Cs3PmAc2Te6 [C2/m] by r2SCAN+rVV10 shifted to the HSE06 gap → refractive index at 589 nm (perpendicular to the ab plane) 2.48, refractive index at 589 nm (along b) 2.65, refractive index at 589 nm (along a) 2.65
LaAuS₂ [P2₁/m] by r2SCAN+rVV10 shifted to the HSE06 gap → refractive index at 589 nm (at 41° from c) 2.50, refractive index at 589 nm (at 39° from a) 2.82, refractive index at 589 nm (along b) 2.95